DFT results

Within r²SCAN, Nb6VW2 (C2/m) is found to have a main component Vzz of the EFG tensor at V of -1.89 ×10²¹ V/m², a V quadrupolar asymmetry parameter ηQ of 0.31, an absolute value of the nuclear quadrupole coupling constant of vanadium of 2.38 MHz, a frequency of the uppermost V NQR line of 0.505 MHz, a main component Vzz of the EFG tensor at W of -2.85 ×10²¹ V/m² and a W quadrupolar asymmetry parameter ηQ of 0.38. PbSb4S7 (P2_1/m) was studied in r²SCAN+rVV10, where its main component Vzz of the EFG tensor at Pb equals -9.54 ×10²¹ V/m² and its Pb quadrupolar asymmetry parameter ηQ equals 0.56. Ba3In4Ge2 (C2/m) was studied in r²SCAN, where its main component Vzz of the EFG tensor at Ge equals -5.84 ×10²¹ V/m², its Ge quadrupolar asymmetry parameter ηQ equals 0.04, its absolute value of the nuclear quadrupole coupling constant of germanium equals 27.7 MHz and its frequency of the uppermost Ge NQR line equals 4.61 MHz. Within r²SCAN, Rb3TiOF5 (I4mm) is found to have a main component Vzz of the EFG tensor at Ti of -6.96 ×10²¹ V/m², a Ti quadrupolar asymmetry parameter ηQ of 0.00, an absolute value of the nuclear quadrupole coupling constant of titanium of 41.6 MHz, a frequency of the uppermost Ti NQR line of 8.91 MHz, a main component Vzz of the EFG tensor at O of -3.15 ×10²¹ V/m² and an O quadrupolar asymmetry parameter ηQ of 0.00. BaNpS3 (Pnma) was studied in r²SCAN+rVV10, where its main component Vzz of the EFG tensor at Ba equals -4.52 ×10²¹ V/m², its Ba quadrupolar asymmetry parameter ηQ equals 0.22, its absolute value of the nuclear quadrupole coupling constant of barium equals 25.8 MHz and its frequency of the uppermost Ba NQR line equals 13.0 MHz. Within r²SCAN, BaCaAg17 (R3m) is found to have a main component Vzz of the EFG tensor at Ba of 2.42 ×10²¹ V/m², a Ba quadrupolar asymmetry parameter ηQ of 0.00, an absolute value of the nuclear quadrupole coupling constant of barium of 13.8 MHz, a frequency of the uppermost Ba NQR line of 6.91 MHz, a main component Vzz of the EFG tensor at Ca of 0.60 ×10²¹ V/m² and a Ca quadrupolar asymmetry parameter ηQ of 0.00. Sr2MnPt4Sn3 (P-4m2) was studied in r²SCAN, where its main component Vzz of the EFG tensor at Sr equals 0.69 ×10²¹ V/m², its Sr quadrupolar asymmetry parameter ηQ equals 0.71, its absolute value of the nuclear quadrupole coupling constant of strontium equals 5.10 MHz, its frequency of the uppermost Sr NQR line equals 0.814 MHz, its main component Vzz of the EFG tensor at Mn equals 3.58 ×10²¹ V/m² and its Mn quadrupolar asymmetry parameter ηQ equals 0.00. Within r²SCAN, Ba2AuIn (P4/mmm) is found to have a main component Vzz of the EFG tensor at Ba of -1.11 ×10²¹ V/m², a Ba quadrupolar asymmetry parameter ηQ of 0.00, an absolute value of the nuclear quadrupole coupling constant of barium of 6.31 MHz, a frequency of the uppermost Ba NQR line of 3.15 MHz, a main component Vzz of the EFG tensor at In of -13.2 ×10²¹ V/m² and an In quadrupolar asymmetry parameter ηQ of 0.00. La2NiRhZn4 (Amm2) was studied in r²SCAN, where its main component Vzz of the EFG tensor at Ni equals 8.51 ×10²¹ V/m², its Ni quadrupolar asymmetry parameter ηQ equals 0.20, its absolute value of the nuclear quadrupole coupling constant of nickel equals 33.3 MHz, its frequency of the uppermost Ni NQR line equals 16.8 MHz, its main component Vzz of the EFG tensor at Rh equals 16.2 ×10²¹ V/m² and its Rh quadrupolar asymmetry parameter ηQ equals 0.57. La3Ni6Ga2 (Im-3m) was studied in r²SCAN, where its main component Vzz of the EFG tensor at La equals 18.6 ×10²¹ V/m², its La quadrupolar asymmetry parameter ηQ equals 0.00, its absolute value of the nuclear quadrupole coupling constant of lanthanum equals 92.5 MHz, its frequency of the uppermost La NQR line equals 19.8 MHz, its main component Vzz of the EFG tensor at Ni equals -2.57 ×10²¹ V/m² and its Ni quadrupolar asymmetry parameter ηQ equals 0.27. Ba3Ag3Al (C2/m) was studied in r²SCAN, where its main component Vzz of the EFG tensor at Al equals 1.16 ×10²¹ V/m², its Al quadrupolar asymmetry parameter ηQ equals 0.14, its absolute value of the nuclear quadrupole coupling constant of aluminum equals 4.13 MHz and its frequency of the uppermost Al NQR line equals 1.23 MHz. GdSI (Pmmn) was studied in r²SCAN+rVV10, where its main component Vzz of the EFG tensor at Gd equals 3.13 ×10²¹ V/m², its Gd quadrupolar asymmetry parameter ηQ equals 0.11, its absolute value of the nuclear quadrupole coupling constant of gadolinium equals 96.1 MHz, its frequency of the uppermost Gd NQR line equals 48.2 MHz, its main component Vzz of the EFG tensor at S equals -0.36 ×10²¹ V/m² and its S quadrupolar asymmetry parameter ηQ equals 0.92.